Computed values

low-density amorphous InGaZnO4 (5.53 g/cm³), Zn atom (bonded to 3 O at 1.82 to 2.06 Å), defect-free, melt-quenched sample 2; r2SCAN with semicore states (remark: such values missed their lab check; a learned potential made the glass); nuclear quadrupole coupling constant C_Q of ⁶⁷Zn -51.9 MHz